First-principles data

* ordered Cs0.5Na0.5AcO2 (space group Cmcm): r2SCAN meta-GGA valence-band separation E_v1 − E_v2 0.00 eV